Simulation summary

According to r2SCAN+rVV10, BaIrCl6 (space group C2/c) has a valence-band separation E_v1 − E_v2 within the VBM spin channel of 0.00 eV.

According to DFT-r2SCAN, CuAu7Al2 (space group I4/mmm) has a formation enthalpy of -0.2 eV atom⁻¹.

At the r2SCAN+rVV10 level, PuSnBr5 (space group P21/m) shows a 6d orbital population per Pu atom (occupied states) of 1.9, a 5f orbital population per Pu atom (occupied states) of 5.3, a centroid of the occupied Pu 5f PDOS (E_VBM = 0) of -0.69 eV, a 5s orbital population per Sn atom (occupied states) of 2.0, a centroid of the occupied Sn 5s PDOS (E_VBM = 0) of -5.28 eV and a 5p orbital population per Sn atom (occupied states) of 1.4.

At the DFT-r2SCAN level, Hf4AuC2S (space group P-6m2) shows a total magnetic moment per atom of 0.0 μB per atom.